Calculated properties

compound  system  functional  remark  result
bare (0001) face of ruthenium  reaction C8H18O3P* + H2O → OctPO3H2 + OH* at a full inhibitor layer of octylphosphonic acid (bound by OctPO3H2 → PC8H18O3* + ½ H2; 5.7 per nm²), A = 1.57 nm² per cell  RPBE//r²SCAN+rVV10  r2SCAN+rVV10 missed its lab check on layers' densities and losses; a higher saddle may lie on the way; includes a rearrangement of the surface; other bonds change too  ΔE‡ (from the adsorbed state) 3.83 eV
a-SiO2 with an OH site density of 4.1 sites/nm²  H2O adsorbed on a full inhibitor layer of butanoic acid (bound by nPrCOOH + OH* → C4H7O2* + H2O; 3.4 per nm²), A = 1.45 nm² per cell  transition-state theory on ωB97M-V//r²SCAN+rVV10  r2SCAN+rVV10 missed its lab check on layers' densities and losses; one patch of a glass that a learned potential made; the slab has a lower form  Arrhenius E_a for molecular desorption at 250 °C 0.40 eV; log10 of the molecular desorption rate constant in s⁻¹ at 150 °C 11.3; log10 of the molecular desorption rate constant in s⁻¹ at 250 °C 12.2; log10 of the molecular desorption rate constant in s⁻¹ at 350 °C 12.8
bare (110) face of tungsten  H2 adsorbed on a full inhibitor layer of benzenethiol (bound by PhSH → C6H5S* + ½ H2; 2.0 per nm²), at a gas pressure of 10 Pa, in a 1.48 nm² simulation cell  transition-state theory on rev-vdW-DF2//r²SCAN+rVV10  r2SCAN+rVV10 missed its lab check on layers' densities and losses  lg θ_eq for molecular adsorption at 250 °C, with no reactions considered -7.4
bare TiN(100)  bis(ethylcyclopentadienyl)ruthenium adsorbed on a full inhibitor layer of diethyl sulfide (bound by Et2S → C2H5S* + C2H5*; 2.2 per nm²), less one molecule per cell,, 1.78 nm² cell  transition-state theory on r²SCAN+rVV10  not checked against measurements; with estimated vibrations  Arrhenius E_a for molecular desorption at 250 °C 1.07 eV; log10 of the pre-exponential for desorption of the adsorbed molecule without reaction, in s⁻¹, at 250 °C 18.2; log10 of the molecular desorption rate constant in s⁻¹ at 150 °C 5.5; log10 of the molecular desorption rate constant in s⁻¹ at 250 °C 8.0; log10 of the molecular desorption rate constant in s⁻¹ at 350 °C 9.6
Cl-terminated monoclinic HfO2(-111) (2.3 terminal and 6.9 bridging Cl nm⁻²)  reaction Cl* + Hf(MeCp)2Me(OMe) → OMe* + Hf(MeCp)2MeCl (Hf(MeCp)2Me(OMe) = methoxo(methyl)bis(methylcyclopentadienyl)hafnium), at a gas pressure of 10 Pa, in a 1.31 nm² simulation cell  transition-state theory on optB88-vdW//r²SCAN+rVV10  r2SCAN+rVV10 missed its lab check on sticking probabilities; includes the strain of a crowded layer; with estimated vibrations  log10 of net reaction events per site per second at 150 °C, disregarding competing reactions -15.2; log10 of net reaction events per site per second at 250 °C, disregarding competing reactions -13.1; log10 of net reaction events per site per second at 350 °C, disregarding competing reactions -11.6; log10 of net reaction events per site per second at 450 °C, disregarding competing reactions -10.6
bare Cu(111)  reaction Ru(EtCp)(NC4H4) → C11H12NRu* + H* (by C-H scission; Ru(EtCp)(NC4H4) = (ethylcyclopentadienyl)(pyrrolyl)ruthenium) at a full inhibitor layer of aniline (bound by aniline → C6H6N* + ½ H2; 5.4 per nm²), less one molecule per cell,, 1.48 nm² cell  optB88-vdW//r²SCAN+rVV10  not checked against measurements  reaction energy from the separated reactants to the adsorbed products 1.13 eV